Simulation summary

With DFT-r2SCAN, we obtain for orthorhombic HfNbMn intermetallic (Imma, no. 74) a C44 of 69.6 GPa, a C55 of 48.9 GPa and a C66 of 67.2 GPa.
With r2SCAN+rVV10, we obtain for As3Se4 (C2/m) (remark: elastically unstable) a C44 of 10.4 GPa, a C55 of 25.6 GPa, a C66 of -17.2 GPa, a C15 of -11.9 GPa, a C25 of 13.8 GPa and a C35 of -2.4 GPa.
Calculations on monoclinic FePt4 intermetallic (C2, no. 5) with DFT-r2SCAN yield a C44 of 85.9 GPa, a C55 of 70.9 GPa, a C66 of 48.2 GPa, a C15 of -15.8 GPa, a C25 of 5.3 GPa and a C35 of 15.1 GPa.
Calculations on rhombohedral Cs2B12I12 (R-3, no. 148) with r2SCAN+rVV10 yield a C11 of 16.4 GPa, a C12 of 9.5 GPa, a C13 of 7.7 GPa, a C33 of 13.5 GPa, a C44 of 5.7 GPa and a C14 of -1.3 GPa.
With DFT-r2SCAN, we obtain for orthorhombic Zr5Ga6 intermetallic (Cmmm, no. 65) a C44 of 70.8 GPa, a C55 of 124 GPa and a C66 of 69.3 GPa.
Calculations on monoclinic Zn2ZrF8 (zinc zirconium fluoride) (C2/m, no. 12) with DFT-r2SCAN yield a C44 of 26.4 GPa, a C55 of 17.4 GPa, a C66 of 19.4 GPa, a C15 of -27.3 GPa, a C25 of -3.3 GPa and a C35 of -5.9 GPa.
Calculations on triclinic C9H10N2S (P-1, no. 2) with r2SCAN+rVV10 yield a C44 of 3.1 GPa, a C55 of 6.4 GPa, a C66 of 4.7 GPa, a C14 of -0.3 GPa, a C15 of -1.5 GPa and a C16 of -3.2 GPa.
Calculations on K3TiF6 (P-1) with r2SCAN+U yield a C45 of -1.5 GPa, a C46 of 1.2 GPa and a C56 of 4.8 GPa.
Calculations on monoclinic Y2Sb2O (C2/m, no. 12) with r2SCAN+rVV10 yield a C11 of 78.5 GPa, a C12 of 50.1 GPa, a C13 of 29.2 GPa, a C22 of 129 GPa, a C23 of 49.1 GPa and a C33 of 135 GPa.
With DFT-r2SCAN, we obtain for ScAu4 (I4/m) a C11 of 181 GPa, a C12 of 121 GPa, a C13 of 127 GPa, a C33 of 184 GPa, a C44 of 65.4 GPa and a C66 of 46.5 GPa.
Calculations on β-LaSc3(BO3)4 (R32) with DFT-r2SCAN yield a C11 of 295 GPa, a C12 of 160 GPa, a C13 of 106 GPa, a C33 of 180 GPa, a C44 of 44.9 GPa and a C14 of 33.9 GPa.
Calculations on rhombohedral Cs2LiAl3F12 (cesium lithium aluminum fluoride) (R-3m, no. 166) with DFT-r2SCAN yield a C11 of 137 GPa, a C12 of 41.8 GPa, a C13 of 26.2 GPa, a C33 of 83.4 GPa, a C44 of 23.8 GPa and a C14 of -6.3 GPa.